Computed values

At the DFT (r2SCAN) level, Co3CuN [Pm-3m] shows a formation energy from the elements of 0.05 eV/atom.

According to r2SCAN+U, Li2TiVO5 [P4/nmm, No. 129] has a formation energy from the elements of -2.71 eV/atom.

According to r2SCAN+U, ordered Ba0.75Ca0.25TiP2O8 [C2/m, No. 12] (no spin) has a formation energy from the elements of -3.02 eV/atom.

According to r2SCANh, α-Mg2SiO4 has a formation energy from the elements of -3.10 eV/atom. Experimentally, it has a formation enthalpy of -3.2189 eV/atom (298 K).